Computed values

ligand-exchange pathway from TiH$_2$I$_2$ + BH$_3$ to TiH$_3$I + BH$_2$I in the gas phase
functional: collision-limit rate theory on ωB97M-V//ωB97X-D3(BJ)
remark: not checked against measurements; no saddle was found, and the real rate may be far lower; the pair may be trapped as a complex
upper limit to log10 of the reaction efficiency k/k$_{coll}$ at 100 °C (high-pressure limit): -15.8
upper limit to log10 of the reaction efficiency k/k$_{coll}$ at 200 °C (high-pressure limit): -12.4
upper limit to log10 of the reaction efficiency k/k$_{coll}$ at 300 °C (high-pressure limit): -10.1
upper limit to log10 of the reaction efficiency k/k$_{coll}$ at 400 °C (high-pressure limit): -8.5

bare GaAs(110), etch step (*As)2(*AsF)GaF → the surface without it + GaF(g) (GaF leaving; once the site has reacted with 1 F2), 1.35 nm² cell
functional: r2SCAN+rVV10
remark: a structure isn't fully relaxed; it's only for a move to another site; the saddle may be that of another motion
Ga-As distance at the transition state (a bond that the reaction breaks, shortest of 3): 2.97 Å
Ga-As distance at the transition state (a bond that the reaction breaks, longest of 3): 5.33 Å

(001)-oriented monoclinic HfO$_2$ on amorphous SiO$_2$, Hf atom (bonded to 5 O at 1.93 to 2.28 Å; 2.0 Å from the defect's centre; 1.2 Å into the monoclinic HfO2 from the interface) at an O vacancy (charge 0; 2.5 Å into the monoclinic HfO2 from the interface) in a stack
functional: r2SCAN ΔSCF on HSE06 geometries
remark: atoms' shifts narrowly missed their lab check; one small model of the interface; the frozen core made Hf's shifts 21% too large in test molecules
ΔBE (Hf 4f, same atom, with defect minus without): -0.65 eV

Mg3CdTe4 [P-43m], Gd on Mg's site, an ordered alloy
functional: r2SCAN+rVV10
distance between Gd and its nearest neighbor Te in the +1 charge state: 2.97 Å
distance of the Gd atom from the lattice site, charge +1: 0.02 Å
distance between Gd and its nearest neighbor Te in the -1 charge state: 3.00 Å
distance of the Gd atom from the lattice site, charge -1: 0.35 Å